Computed values

Q: What does DFT (PBEsol) give for the band of the Si-O stretch of OH bonded to Si (mixed with the motion of the slab's own bonds; 3 modes per cell) at the reacting site after the step Ga-O-H* + HfCl4 → Ga-O-HfCl3* + HCl (earlier: GaMe3 binds at O-H and loses Me as CH4, then H2O replaces the grafted group's Me with OH, releasing CH4 (twice)) on (101) surface of α-cristobalite SiO2 with 4.9 Q³ silanols/nm² (1.6 nm² cell) (remark: not checked against measurements; another conformer than in r2SCAN+rVV10; the product may have lower forms)?
A: The out-of-plane IR intensity per cell is 72 km/mol.